Simulation summary

Zn2SrP2 (space group P-3m1), (0001) face / DFT-r2SCAN / surface energy γ 0.58 J/m²
calcium polonide (space group Fm-3m) / DFT-r2SCAN / high-frequency dielectric constant ε∞ (r2SCAN) 6.80